Relaxed structures from a DFT study of B at the coincidence interface of Cu(111) with Al-terminated α-Al2O3(0001)

They can include metastable forms and reference structures, such as a clean host or a free molecule. Learned potentials proposed many of the starting structures, and made any amorphous part.

A periodic cell (Al32BCu94O48), relaxed in r2SCAN with the first 29 atoms held:
175
Lattice="8.8491 2.1896 0 -6.3208 6.5688 0 0 0 25.072" pbc="T T T"
O 0.329 1.472 20.946
O -5.209 5.547 20.946
O 1.09 8.306 20.946
O -2.054 2.278 20.986
O 4.766 2.576 20.965
O 2.378 3.343 20.965
O -0.176 3.919 20.971
O -2.837 4.761 20.971
O 4.236 5.027 20.965
O 1.584 5.838 20.986
O -0.777 6.645 20.971
O -3.319 7.209 20.986
Al 1.89 1.812 21.514
Al 6.335 2.918 21.514
Al -1.263 5.108 21.515
Al 3.155 6.215 21.514
Cu -2.489 2.88 23.58
Cu 0.013 2.957 23.582
Cu -3.765 5.079 23.582
Cu 1.279 5.161 23.58
Cu -2.58 7.284 23.58
Cu -0.038 7.289 23.582
Cu 2.517 2.939 23.73
Cu 5.046 2.898 23.73
Cu 3.817 5.109 23.73
Cu 1.235 0.764 23.788
Cu 7.571 2.875 23.788
Cu 2.574 7.307 23.788
Cu -1.263 5.108 23.91
Cu 6.345 2.141 0.7
Cu -1.218 2.192 0.658
Cu 1.281 2.184 0.707
Cu 3.809 2.158 0.669
Cu -2.525 4.318 0.697
Cu 5.101 4.347 0.666
Cu 0.076 4.352 0.691
Cu 2.565 4.37 0.676
Cu -6.293 6.549 0.741
Cu -3.746 6.521 0.653
Cu 1.269 6.544 0.662
Cu -1.246 6.587 0.704
Cu 3.846 6.554 0.696
Cu 2.579 1.405 2.736
Cu -1.201 3.612 2.74
Cu 3.853 3.6 2.736
Cu 6.387 3.601 2.732
Cu -2.469 5.787 2.739
Cu 0.054 5.796 2.749
Cu 2.583 5.802 2.737
Cu 0.055 1.423 2.769
Cu 5.108 1.421 2.767
Cu 1.335 3.608 2.766
Cu -4.998 5.791 2.757
Cu 5.108 5.781 2.753
Cu 1.314 7.979 2.768
Cu 1.339 0.659 4.824
Cu 5.142 2.85 4.822
Cu -2.441 2.853 4.799
Cu 0.079 2.865 4.821
Cu 2.619 2.851 4.818
Cu 7.662 2.856 4.837
Cu -3.712 5.043 4.806
Cu 3.874 5.038 4.805
Cu -1.178 5.051 4.822
Cu 1.349 5.054 4.826
Cu -2.451 7.227 4.817
Cu 0.081 7.233 4.837
Cu 2.601 7.232 4.834
Cu -1.164 2.111 6.898
Cu 1.368 2.106 6.861
Cu 3.903 2.089 6.899
Cu 6.428 2.098 6.923
Cu -2.422 4.302 6.858
Cu 0.107 4.311 6.897
Cu 2.65 4.305 6.878
Cu 5.175 4.283 6.863
Cu -6.232 6.477 6.913
Cu -3.695 6.479 6.889
Cu -1.152 6.491 6.908
Cu 1.36 6.489 6.943
Cu 3.892 6.482 6.865
Cu 0.13 1.355 8.933
Cu 3.947 3.528 8.922
Cu -1.16 3.567 8.936
Cu 1.428 3.57 8.886
Cu -4.948 5.725 8.941
Cu -2.374 5.745 8.938
Cu 5.192 5.709 8.874
Cu 2.647 1.341 8.958
Cu 5.207 1.332 9.024
Cu 6.459 3.525 8.998
Cu 2.658 5.762 8.985
Cu 0.128 5.739 9.055
Cu 1.37 7.921 9.076
Cu 0.229 2.872 10.848
Cu -3.608 4.901 10.853
Cu 1.381 0.614 11.034
Cu 2.675 2.795 10.953
Cu 3.975 5.009 10.95
Cu 5.202 2.731 11.068
Cu -2.416 2.779 11.055
Cu 7.771 2.841 11.125
Cu -1.104 4.947 11.115
Cu 1.466 4.989 11.093
Cu -2.38 7.141 11.09
Cu 2.706 7.229 11.143
Cu 0.206 7.135 11.449
Cu -0.816 2.492 12.832
Cu 3.802 3.637 12.845
Cu -3.841 6.003 12.826
Al 0 0.064 13.482
Al 4.379 1.095 13.509
Al 1.279 4.324 13.499
Al 5.657 5.491 13.568
B 0.597 6.941 13.57
O 0.238 5.654 14.221
O 1.911 7.25 14.188
O 3.377 2.257 14.347
O 0.748 2.89 14.32
O -1.643 3.64 14.338
O 5.2 3.972 14.337
O -4.265 4.478 14.292
O 2.768 4.708 14.343
O -0.303 7.898 14.284
O -1.067 1.147 14.364
O -2.388 6.191 14.354
O -4.83 6.902 14.362
Al 1.879 1.839 15.277
Al 6.316 2.939 15.286
Al -1.297 5.123 15.272
Al 3.144 6.196 15.251
Al -0.641 2.569 15.603
Al 3.782 3.649 15.607
Al -3.815 5.848 15.6
Al 0.611 6.944 15.889
O 2.855 0.804 16.544
O 0.507 1.509 16.544
O 4.952 2.56 16.508
O 2.288 3.189 16.54
O -0.279 4.127 16.496
O 6.708 4.288 16.54
O -2.659 4.779 16.533
O 4.13 5.189 16.526
O 1.785 5.847 16.538
O 3.503 7.566 16.488
O 7.306 1.929 16.555
O -0.913 6.471 16.557
Al 0.017 0.023 17.468
Al 4.385 1.112 17.478
Al 1.256 4.357 17.473
Al 5.678 5.48 17.45
Al 1.889 1.83 17.9
Al 6.314 2.938 17.922
Al -1.286 5.106 17.917
Al 3.167 6.199 17.907
O -4.134 4.33 18.745
O 0.283 5.418 18.748
O -4.935 6.894 18.748
O 2.111 7.394 18.737
O -0.515 7.989 18.744
O -0.977 1.042 18.758
O 3.443 2.137 18.76
O 0.843 3.021 18.751
O -1.781 3.606 18.755
O 5.264 4.119 18.755
O 2.642 4.705 18.759
O -2.313 6.308 18.766
Al -0.637 2.554 19.816
Al 3.789 3.651 19.824
Al -3.791 5.843 19.815
Al 0.633 6.931 19.814
Al -0.001 0 20.034
Al 1.265 4.371 20.049
Al 5.68 5.478 20.044
Al 4.431 1.1 20.051

A periodic cell (Al32BCu95O48), relaxed in r2SCAN with the first 29 atoms held:
176
Lattice="8.8491 2.1896 0 -6.3208 6.5688 0 0 0 25.072" pbc="T T T"
O 0.329 1.472 20.946
O -5.209 5.547 20.946
O 1.09 8.306 20.946
O -2.054 2.278 20.986
O 4.766 2.576 20.965
O 2.378 3.343 20.965
O -0.176 3.919 20.971
O -2.837 4.761 20.971
O 4.236 5.027 20.965
O 1.584 5.838 20.986
O -0.777 6.645 20.971
O -3.319 7.209 20.986
Al 1.89 1.812 21.514
Al 6.335 2.918 21.514
Al -1.263 5.108 21.515
Al 3.155 6.215 21.514
Cu -2.489 2.88 23.58
Cu 0.013 2.957 23.582
Cu -3.765 5.079 23.582
Cu 1.279 5.161 23.58
Cu -2.58 7.284 23.58
Cu -0.038 7.289 23.582
Cu 2.517 2.939 23.73
Cu 5.046 2.898 23.73
Cu 3.817 5.109 23.73
Cu 1.235 0.764 23.788
Cu 7.571 2.875 23.788
Cu 2.574 7.307 23.788
Cu -1.263 5.108 23.91
Cu -1.231 2.178 0.646
Cu -3.758 6.503 0.637
Cu 1.256 6.527 0.645
Cu 3.796 2.143 0.651
Cu 6.333 2.125 0.681
Cu 1.268 2.169 0.691
Cu -2.537 4.301 0.68
Cu 0.064 4.332 0.675
Cu 5.086 4.331 0.657
Cu 2.551 4.356 0.66
Cu 3.834 6.537 0.682
Cu -1.26 6.576 0.689
Cu 2.546 8.724 0.726
Cu 0.032 1.392 2.743
Cu 2.558 1.375 2.704
Cu 5.084 1.396 2.735
Cu -1.226 3.579 2.718
Cu 1.309 3.576 2.737
Cu 3.826 3.57 2.712
Cu 6.363 3.573 2.707
Cu -5.018 5.76 2.73
Cu -2.492 5.758 2.714
Cu 0.028 5.764 2.716
Cu 2.559 5.771 2.709
Cu 5.086 5.751 2.733
Cu 1.293 7.951 2.735
Cu 1.315 0.616 4.783
Cu -2.475 2.806 4.778
Cu 0.044 2.813 4.788
Cu 2.577 2.804 4.779
Cu 5.106 2.813 4.782
Cu 7.632 2.813 4.795
Cu -3.74 5 4.774
Cu -1.214 5 4.783
Cu 1.311 5.003 4.779
Cu 3.839 4.992 4.774
Cu -2.482 7.189 4.774
Cu 0.047 7.192 4.78
Cu 2.573 7.186 4.784
Cu 1.315 2.038 6.833
Cu 3.845 2.047 6.837
Cu 6.382 2.049 6.85
Cu -2.464 4.239 6.831
Cu 0.058 4.234 6.844
Cu 2.595 4.237 6.83
Cu 5.128 4.225 6.84
Cu -3.719 6.427 6.844
Cu -1.197 6.429 6.832
Cu 1.319 6.425 6.846
Cu 3.858 6.422 6.816
Cu 2.592 8.608 6.839
Cu -1.208 2.042 6.87
Cu 0.058 1.24 8.912
Cu 2.587 1.287 8.911
Cu 5.103 1.294 8.88
Cu -1.214 3.475 8.904
Cu 1.363 3.486 8.861
Cu 3.878 3.466 8.891
Cu 0.079 5.638 8.914
Cu 5.146 5.641 8.853
Cu -4.952 5.662 8.866
Cu -2.406 5.674 8.899
Cu 2.602 5.675 8.884
Cu 1.335 7.86 8.905
Cu 6.401 3.449 8.983
Cu 0.151 2.719 10.797
Cu -3.63 4.825 10.844
Cu 2.612 2.728 10.943
Cu 3.91 4.942 10.881
Cu -0.034 7.085 10.863
Cu 2.724 7.136 10.889
Cu 1.318 0.539 10.995
Cu -2.511 7.062 11.032
Cu -2.458 2.693 11.071
Cu 5.096 2.686 11.073
Cu -1.142 4.832 11.073
Cu 1.381 4.888 11.062
Cu 7.679 2.69 11.282
B 6.297 1.779 12.521
Cu 1.317 6.682 12.687
Cu 3.7 3.716 12.846
Cu -3.899 5.96 12.817
Cu -0.807 2.569 12.853
Al 4.178 1.099 13.466
Al -3.181 3.337 13.602
Al -0.027 0.066 13.654
Al 1.2 4.412 13.679
O 5.884 1.656 13.827
O 3.324 2.319 14.343
O 0.727 2.895 14.345
O -4.245 4.519 14.303
O 1.526 0.377 14.363
O -1.092 1.212 14.401
O -1.646 3.667 14.371
O 5.164 4.045 14.365
O 2.765 4.753 14.379
O 0.192 5.655 14.392
O -2.389 6.227 14.38
O 2.018 7.317 14.425
Al 1.866 1.869 15.308
Al 6.283 2.991 15.295
Al -1.279 5.163 15.295
Al 3.189 6.234 15.308
Al -0.654 2.596 15.646
Al 3.765 3.683 15.62
Al -3.795 5.879 15.627
Al 0.692 6.872 15.717
O 7.266 1.904 16.495
O 4.933 2.572 16.483
O -0.869 6.521 16.532
O 3.555 7.586 16.548
O 2.862 0.833 16.554
O 0.501 1.51 16.554
O 2.279 3.206 16.555
O -0.289 4.126 16.558
O 6.7 4.298 16.567
O -2.645 4.803 16.552
O 4.15 5.203 16.551
O 1.818 5.855 16.595
Al -0.01 0.014 17.453
Al 4.411 1.114 17.463
Al -3.164 3.311 17.472
Al 1.26 4.377 17.493
Al 1.891 1.83 17.915
Al 6.309 2.937 17.912
Al -1.269 5.118 17.918
Al 3.165 6.206 17.927
O -0.983 1.041 18.748
O 2.107 7.404 18.747
O -0.514 7.999 18.748
O 3.451 2.142 18.761
O 0.848 3.022 18.765
O -1.78 3.618 18.769
O 5.268 4.12 18.762
O -4.133 4.331 18.766
O 2.647 4.709 18.781
O 0.285 5.423 18.77
O -2.307 6.314 18.764
O -4.938 6.899 18.759
Al -0.637 2.556 19.81
Al 3.791 3.652 19.822
Al -3.791 5.846 19.811
Al 0.632 6.934 19.809
Al 0.001 0.001 20.028
Al 4.432 1.102 20.043
Al 5.68 5.478 20.047
Al 1.266 4.372 20.053

A periodic cell (Al32BCu95O48), relaxed in r2SCAN with the first 29 atoms held:
176
Lattice="8.8491 2.1896 0 -6.3208 6.5688 0 0 0 25.072" pbc="T T T"
O 0.329 1.472 20.946
O -5.209 5.547 20.946
O 1.09 8.306 20.946
O -2.054 2.278 20.986
O 4.766 2.576 20.965
O 2.378 3.343 20.965
O -0.176 3.919 20.971
O -2.837 4.761 20.971
O 4.236 5.027 20.965
O 1.584 5.838 20.986
O -0.777 6.645 20.971
O -3.319 7.209 20.986
Al 1.89 1.812 21.514
Al 6.335 2.918 21.514
Al -1.263 5.108 21.515
Al 3.155 6.215 21.514
Cu -2.489 2.88 23.58
Cu 0.013 2.957 23.582
Cu -3.765 5.079 23.582
Cu 1.279 5.161 23.58
Cu -2.58 7.284 23.58
Cu -0.038 7.289 23.582
Cu 2.517 2.939 23.73
Cu 5.046 2.898 23.73
Cu 3.817 5.109 23.73
Cu 1.235 0.764 23.788
Cu 7.571 2.875 23.788
Cu 2.574 7.307 23.788
Cu -1.263 5.108 23.91
Cu -1.258 2.216 0.644
Cu -3.785 6.543 0.643
Cu 1.227 6.567 0.643
Cu 1.238 2.207 0.685
Cu 3.769 2.182 0.656
Cu 6.307 2.166 0.686
Cu 8.841 2.188 0.727
Cu -2.568 4.34 0.679
Cu 0.039 4.372 0.685
Cu 2.523 4.395 0.657
Cu 5.062 4.366 0.658
Cu -1.29 6.612 0.681
Cu 3.808 6.574 0.687
Cu 2.503 1.45 2.708
Cu -0.02 1.463 2.739
Cu 5.032 1.465 2.736
Cu 1.257 3.649 2.737
Cu 3.773 3.643 2.712
Cu 6.312 3.646 2.711
Cu -1.278 3.652 2.716
Cu -5.068 5.833 2.737
Cu -2.545 5.828 2.712
Cu -0.025 5.839 2.719
Cu 2.505 5.845 2.713
Cu 5.033 5.821 2.734
Cu 1.241 8.023 2.74
Cu 1.235 0.725 4.791
Cu -2.551 2.915 4.78
Cu -0.033 2.921 4.785
Cu 2.498 2.913 4.781
Cu 5.03 2.917 4.776
Cu 7.556 2.921 4.799
Cu -3.819 5.099 4.778
Cu -1.294 5.108 4.783
Cu 1.234 5.115 4.782
Cu 3.758 5.097 4.779
Cu -2.562 7.288 4.768
Cu -0.028 7.295 4.79
Cu 2.498 7.301 4.795
Cu 1.211 2.188 6.84
Cu 3.744 2.179 6.816
Cu -2.565 4.38 6.84
Cu -0.046 4.379 6.837
Cu 2.481 4.378 6.843
Cu 5.031 4.361 6.827
Cu 3.75 6.549 6.829
Cu -3.831 6.553 6.837
Cu -1.301 6.567 6.836
Cu -1.304 2.191 6.872
Cu 6.283 2.189 6.852
Cu 8.807 2.2 6.863
Cu 1.232 6.569 6.866
Cu 3.756 3.647 8.844
Cu 2.46 1.439 8.874
Cu 4.972 1.472 8.868
Cu -1.321 3.662 8.929
Cu 1.18 3.661 8.892
Cu -5.12 5.802 8.863
Cu -0.047 5.819 8.899
Cu 5.028 5.795 8.854
Cu -2.549 5.857 8.905
Cu 1.226 8.036 8.918
Cu -0.054 1.481 8.963
Cu 6.302 3.635 8.961
Cu 2.481 5.823 8.954
Cu 2.481 2.977 10.801
Cu -3.828 5.021 10.801
Cu -0.158 7.322 10.826
Cu 1.182 0.6 10.914
Cu 5.01 2.902 10.954
Cu 3.789 5.108 10.968
Cu 2.464 7.279 11.045
Cu -2.578 2.891 11.063
Cu -0.053 2.946 11.111
Cu 7.555 2.858 11.11
Cu -1.317 5.147 11.064
Cu 1.216 5.122 11.096
Cu -2.623 7.345 11.091
B -1.343 3.627 12.521
Cu 1.56 2.008 12.709
Cu 3.666 3.587 12.814
Cu -3.862 6.099 12.818
Cu 0.831 6.911 12.83
Al 5.424 5.43 13.445
Al -1.861 7.669 13.614
Al 8.777 2.261 13.652
Al 1.249 4.4 13.662
O -1.653 3.742 13.828
O -4.242 4.502 14.293
O -0.324 8.01 14.323
O 1.496 0.379 14.406
O -1.083 1.25 14.389
O 3.366 2.253 14.37
O 0.802 2.886 14.413
O 5.181 3.99 14.36
O 2.809 4.724 14.356
O 0.19 5.572 14.354
O -2.394 6.189 14.361
O 2.047 7.295 14.386
Al 6.316 2.942 15.278
Al -1.268 5.146 15.28
Al 3.165 6.225 15.296
Al 1.934 1.836 15.395
Al 3.804 3.671 15.634
Al -3.792 5.841 15.61
Al 0.634 6.956 15.633
Al -0.572 2.462 15.661
O 4.952 2.586 16.545
O -0.296 4.064 16.469
O 6.722 4.311 16.519
O -2.628 4.736 16.473
O 4.145 5.196 16.546
O 1.782 5.866 16.544
O 3.567 7.567 16.549
O 2.893 0.789 16.573
O 0.554 1.474 16.606
O 7.303 1.912 16.559
O 2.316 3.191 16.582
O -0.867 6.465 16.552
Al 4.436 1.1 17.473
Al -3.157 3.285 17.458
Al 1.26 4.381 17.457
Al 2.533 8.74 17.481
Al 6.325 2.917 17.906
Al -1.268 5.113 17.904
Al 3.166 6.195 17.91
Al 1.906 1.82 17.959
O -4.123 4.324 18.75
O 0.288 5.408 18.75
O -0.975 1.039 18.76
O 3.461 2.13 18.779
O 0.846 3.024 18.757
O -1.772 3.613 18.75
O 5.284 4.114 18.759
O 2.649 4.704 18.769
O -2.305 6.297 18.761
O -4.93 6.887 18.777
O 2.12 7.387 18.76
O -0.508 7.985 18.76
Al -0.637 2.554 19.81
Al 3.796 3.651 19.82
Al -3.788 5.838 19.813
Al 0.635 6.929 19.807
Al 4.434 1.099 20.048
Al 1.267 4.37 20.043
Al 5.682 5.476 20.041
Al -6.32 6.568 20.037

A periodic cell (Al32Cu95O48), relaxed in r2SCAN with the first 29 atoms held:
175
Lattice="8.8491 2.1896 0 -6.3208 6.5688 0 0 0 25.072" pbc="T T T"
O 0.329 1.472 20.946
O -5.209 5.547 20.946
O 1.09 8.306 20.946
O -2.054 2.278 20.986
O 4.766 2.576 20.965
O 2.378 3.343 20.965
O -0.176 3.919 20.971
O -2.837 4.761 20.971
O 4.236 5.027 20.965
O 1.584 5.838 20.986
O -0.777 6.645 20.971
O -3.319 7.209 20.986
Al 1.89 1.812 21.514
Al 6.335 2.918 21.514
Al -1.263 5.108 21.515
Al 3.155 6.215 21.514
Cu -2.489 2.88 23.58
Cu 0.013 2.957 23.582
Cu -3.765 5.079 23.582
Cu 1.279 5.161 23.58
Cu -2.58 7.284 23.58
Cu -0.038 7.289 23.582
Cu 2.517 2.939 23.73
Cu 5.046 2.898 23.73
Cu 3.817 5.109 23.73
Cu 1.235 0.764 23.788
Cu 7.571 2.875 23.788
Cu 2.574 7.307 23.788
Cu -1.263 5.108 23.91
Cu -1.272 2.203 0.647
Cu -3.798 6.531 0.644
Cu 1.214 6.556 0.643
Cu 1.225 2.197 0.686
Cu 3.756 2.169 0.655
Cu 6.294 2.156 0.683
Cu -2.578 4.328 0.678
Cu 0.024 4.359 0.689
Cu 2.508 4.385 0.657
Cu 5.047 4.354 0.662
Cu -1.303 6.6 0.685
Cu 3.794 6.561 0.69
Cu 2.51 8.747 0.731
Cu -0.044 1.441 2.747
Cu 2.479 1.425 2.71
Cu 5.006 1.444 2.736
Cu -1.303 3.628 2.725
Cu 1.232 3.625 2.743
Cu 3.746 3.62 2.712
Cu 6.288 3.623 2.716
Cu -5.092 5.809 2.745
Cu -2.569 5.803 2.717
Cu -0.05 5.816 2.722
Cu 2.48 5.822 2.714
Cu 5.009 5.799 2.74
Cu 1.215 8.003 2.739
Cu 1.199 0.693 4.801
Cu -2.586 2.882 4.792
Cu -0.068 2.888 4.798
Cu 2.46 2.877 4.787
Cu 4.991 2.884 4.777
Cu 7.518 2.891 4.81
Cu -3.851 5.066 4.792
Cu -1.33 5.072 4.796
Cu 1.194 5.081 4.788
Cu 3.72 5.063 4.778
Cu -2.6 7.255 4.774
Cu -0.067 7.263 4.79
Cu 2.457 7.269 4.794
Cu 3.694 2.132 6.824
Cu 2.428 4.333 6.842
Cu 4.98 4.319 6.827
Cu -1.352 6.526 6.843
Cu 3.699 6.511 6.819
Cu 1.165 2.142 6.86
Cu 6.231 2.146 6.851
Cu -1.348 2.156 6.897
Cu -2.604 4.335 6.867
Cu -0.095 4.334 6.861
Cu -3.879 6.514 6.857
Cu 1.173 6.527 6.867
Cu 2.436 8.719 6.872
Cu 3.693 3.592 8.843
Cu 4.962 5.747 8.838
Cu 2.399 1.393 8.913
Cu 4.912 1.414 8.88
Cu 1.128 3.601 8.908
Cu 6.238 3.577 8.947
Cu -5.177 5.745 8.882
Cu -2.609 5.808 8.924
Cu -0.118 5.761 8.916
Cu 2.409 5.773 8.928
Cu 1.147 7.971 8.926
Cu -0.109 1.396 8.972
Cu -1.372 3.599 9.004
Cu 2.442 2.978 10.845
Cu -3.888 4.94 10.81
Cu 4.954 2.841 10.943
Cu 3.708 5.069 10.906
Cu -0.255 7.231 10.859
Cu 1.108 0.517 10.977
Cu -2.647 2.819 11.05
Cu 2.378 7.209 11.019
Cu -0.082 2.82 11.079
Cu 7.472 2.793 11.091
Cu -1.429 5.035 11.109
Cu 1.103 5.059 11.081
Cu -2.709 7.297 11.101
Cu 1.746 1.89 12.746
Cu 3.781 3.678 12.83
Cu 0.806 6.858 12.846
Cu -3.757 5.949 12.853
Al -0.037 0.046 13.648
Al -1.85 7.657 13.643
Al -3.071 3.278 13.657
Al 1.229 4.385 13.661
O -1.083 1.193 14.337
O 0.85 2.841 14.33
O -1.556 3.658 14.335
O 5.194 3.971 14.326
O -4.191 4.472 14.286
O 2.809 4.707 14.328
O 2.074 7.268 14.346
O -0.305 7.995 14.311
O 3.371 2.244 14.355
O 0.217 5.579 14.371
O -2.373 6.181 14.377
O -4.788 6.927 14.376
Al 6.335 2.922 15.276
Al -1.252 5.107 15.306
Al 3.193 6.207 15.265
Al 1.913 1.833 15.395
Al -0.638 2.554 15.524
Al 3.809 3.663 15.623
Al -3.769 5.835 15.635
Al 0.647 6.938 15.636
O 7.309 1.897 16.547
O 4.951 2.575 16.53
O -0.263 4.077 16.53
O 6.72 4.285 16.528
O 4.161 5.194 16.527
O 1.807 5.864 16.538
O 3.568 7.571 16.528
O 2.885 0.797 16.573
O 0.519 1.505 16.552
O 2.321 3.194 16.57
O -2.629 4.774 16.558
O -0.858 6.473 16.555
Al 0.007 0.008 17.447
Al -3.143 3.281 17.455
Al 1.267 4.383 17.457
Al -1.882 7.666 17.469
Al 1.9 1.83 17.941
Al 6.331 2.925 17.891
Al -1.256 5.107 17.905
Al 3.169 6.204 17.895
O -0.971 1.04 18.758
O 3.458 2.131 18.775
O 0.856 3.023 18.769
O -1.771 3.612 18.768
O 5.284 4.112 18.76
O -4.128 4.321 18.756
O 2.655 4.709 18.766
O 0.295 5.415 18.765
O -2.295 6.301 18.773
O -4.929 6.893 18.762
O 2.124 7.394 18.752
O -0.505 7.995 18.76
Al -0.634 2.554 19.801
Al 3.796 3.652 19.809
Al -3.787 5.839 19.8
Al 0.637 6.932 19.796
Al 4.435 1.1 20.041
Al 1.268 4.372 20.038
Al 5.682 5.477 20.035
Al -6.32 6.567 20.021

A periodic cell (Al32BCu95O48), relaxed in r2SCAN with the first 29 atoms held:
176
Lattice="8.8491 2.1896 0 -6.3208 6.5688 0 0 0 25.072" pbc="T T T"
O 0.329 1.472 20.946
O -5.209 5.547 20.946
O 1.09 8.306 20.946
O -2.054 2.278 20.986
O 4.766 2.576 20.965
O 2.378 3.343 20.965
O -0.176 3.919 20.971
O -2.837 4.761 20.971
O 4.236 5.027 20.965
O 1.584 5.838 20.986
O -0.777 6.645 20.971
O -3.319 7.209 20.986
Al 1.89 1.812 21.514
Al 6.335 2.918 21.514
Al -1.263 5.108 21.515
Al 3.155 6.215 21.514
Cu -2.489 2.88 23.58
Cu 0.013 2.957 23.582
Cu -3.765 5.079 23.582
Cu 1.279 5.161 23.58
Cu -2.58 7.284 23.58
Cu -0.038 7.289 23.582
Cu 2.517 2.939 23.73
Cu 5.046 2.898 23.73
Cu 3.817 5.109 23.73
Cu 1.235 0.764 23.788
Cu 7.571 2.875 23.788
Cu 2.574 7.307 23.788
Cu -1.263 5.108 23.91
Cu -1.273 2.228 0.642
Cu -3.799 6.557 0.646
Cu 1.212 6.584 0.639
Cu 1.222 2.222 0.683
Cu 3.755 2.197 0.658
Cu 6.293 2.18 0.685
Cu 8.83 2.202 0.725
Cu -2.579 4.356 0.679
Cu 0.026 4.385 0.688
Cu 2.507 4.409 0.652
Cu 5.048 4.381 0.657
Cu -1.306 6.625 0.677
Cu 3.795 6.587 0.688
Cu -0.046 1.488 2.737
Cu 2.475 1.476 2.707
Cu 5.003 1.491 2.73
Cu -1.303 3.676 2.715
Cu 1.234 3.674 2.735
Cu 3.746 3.673 2.71
Cu 6.285 3.671 2.707
Cu -5.095 5.86 2.737
Cu -2.571 5.855 2.712
Cu -0.051 5.866 2.709
Cu 2.479 5.872 2.703
Cu 5.009 5.85 2.733
Cu 1.214 8.051 2.734
Cu 1.194 0.764 4.795
Cu -2.588 2.95 4.773
Cu -0.065 2.955 4.78
Cu 2.461 2.953 4.781
Cu 4.987 2.954 4.771
Cu 7.516 2.959 4.794
Cu -3.856 5.146 4.776
Cu -1.328 5.144 4.775
Cu 3.722 5.144 4.77
Cu 1.196 5.152 4.769
Cu -2.604 7.33 4.768
Cu -0.07 7.332 4.774
Cu 2.457 7.338 4.784
Cu 3.687 2.23 6.826
Cu 6.227 2.233 6.833
Cu -2.616 4.43 6.814
Cu -0.085 4.421 6.832
Cu 2.441 4.439 6.823
Cu 4.973 4.41 6.82
Cu -1.354 6.615 6.818
Cu 1.166 6.619 6.845
Cu 3.703 6.624 6.816
Cu -1.347 2.241 6.859
Cu 1.172 2.236 6.851
Cu 8.749 2.238 6.86
Cu -3.885 6.62 6.855
Cu 4.959 5.859 8.82
Cu -0.093 1.504 8.931
Cu 4.911 1.512 8.851
Cu -1.413 3.728 8.892
Cu 1.195 3.734 8.88
Cu 3.669 3.692 8.862
Cu 6.24 3.699 8.913
Cu -5.179 5.916 8.9
Cu -2.616 5.912 8.875
Cu -0.12 5.865 8.887
Cu 2.416 5.937 8.883
Cu 1.135 8.085 8.928
Cu 2.394 1.522 8.966
Cu -0.098 3.086 10.79
Cu -3.9 5.075 10.756
Cu 3.662 5.203 10.83
Cu 4.95 2.936 10.856
Cu -0.265 7.354 10.863
Cu 7.491 2.935 11.039
Cu 1.146 5.245 11
Cu -2.701 7.326 11.047
Cu 2.463 7.429 11.026
Cu -2.68 2.932 11.131
Cu 2.402 3.016 11.069
Cu -1.433 5.162 11.079
Cu 1.138 0.847 11.255
Cu 3.979 3.925 12.742
Cu -0.894 2.345 12.785
Cu -3.822 5.96 12.832
Cu 0.877 6.933 12.786
B 2.279 2.344 12.982
Al 1.365 4.557 13.435
Al -1.711 7.447 13.4
Al -6.304 6.562 13.607
Al -3.081 3.283 13.668
O 1.157 2.768 13.792
O 3.294 2.05 13.935
O -0.318 7.959 14.306
O -0.996 1.175 14.437
O -1.507 3.548 14.415
O 5.208 3.947 14.39
O -4.173 4.443 14.356
O 2.86 4.684 14.365
O 0.261 5.49 14.386
O -2.332 6.118 14.356
O -4.788 6.86 14.428
O 2.074 7.245 14.368
Al 1.919 1.769 15.337
Al 6.315 2.853 15.282
Al -1.214 5.082 15.306
Al 3.194 6.214 15.3
Al -3.748 5.804 15.622
Al 0.655 6.901 15.617
Al 3.843 3.735 15.676
Al -0.742 2.51 15.766
O 2.305 3.176 16.442
O 2.902 0.795 16.531
O 0.532 1.508 16.532
O 7.298 1.881 16.546
O 4.909 2.537 16.491
O -0.242 4.042 16.546
O 6.65 4.239 16.601
O -2.604 4.744 16.562
O 4.162 5.208 16.584
O 1.813 5.854 16.553
O -0.842 6.443 16.555
O 3.579 7.565 16.558
Al -3.16 3.295 17.517
Al 1.289 4.374 17.463
Al -1.878 7.64 17.463
Al 2.532 8.74 17.461
Al 1.912 1.809 17.937
Al 6.319 2.909 17.93
Al -1.251 5.106 17.926
Al 3.165 6.207 17.923
O -0.964 1.039 18.746
O 3.462 2.132 18.75
O 0.868 3.012 18.745
O -4.928 6.885 18.749
O -1.766 3.605 18.772
O 5.277 4.104 18.778
O -4.128 4.321 18.775
O 2.658 4.69 18.751
O 0.303 5.406 18.765
O -2.303 6.299 18.764
O 2.116 7.392 18.759
O -0.51 7.978 18.753
Al -0.631 2.552 19.819
Al 3.795 3.647 19.83
Al -3.787 5.839 19.822
Al 0.637 6.926 19.818
Al 4.434 1.099 20.05
Al 1.268 4.369 20.049
Al 2.529 8.756 20.036
Al 5.682 5.474 20.064
